DFT results

CsNaCdO2 (C2/m) by r2SCAN+rVV10 => volume 18.5 Å³/atom